Calculated properties

- Pb1 Se2 Te2 Zn3 (Cmm2): HSE06 hybrid DFT highest zone-centre vibration of the computed cell 202.4 cm⁻¹
- KRbIn2As2O (Cm): r2SCAN meta-GGA highest zone-centre vibration of the computed cell 582.9 cm⁻¹, energy of mixing from Rb2In2As2O and K2In2As2O in the C2/m structure 1.778 meV/atom